First-principles data

[DFT (r2SCAN)] IrSi (space group No. 62), Mo impurity, chemical potentials bounded by the elemental phases or spontaneous vacancy formation, competing compounds not considered (remark: this method missed its lab check; this route is in doubt): Ir-rich equilibrium activation enthalpy of diffusion via V_Ir, with its most stable site as the zero of energy = 4.91 eV, equilibrium activation energy for diffusion by the Ir vacancy mechanism, relative to its most stable site (Si-rich limit) = 3.06 eV